Computed values

Fe3ReO8 [P1, No. 1] by r²SCAN => atomic volume 19 Å3/atom